Task: estimate the hybrid DFT (HSE06) result for near-interfacial V_O in an amorphous HfO2/In3GaZn2O8 bilayer, both layers amorphous (distance to interface 2 = 4.3 Å, in a-HfO2, Hf coordination number 3) (remark: one site in one model; shallow levels aren't counted; a lower structure may be missing).
Answer: only stable charge state within the gap of amorphous In3GaZn2O8 2 e

Task: estimate the HISS result for an O vacancy near the interface of amorphous Al2O3 on amorphous In3GaZn2O8 (3.2 Å into the amorphous Al2O3 from interface 1, at a site bonded to 3 Al) (remark: one site in one model; shallow levels aren't counted; a lower structure may be missing).
Answer: only stable charge state within the gap of amorphous In3GaZn2O8 2 e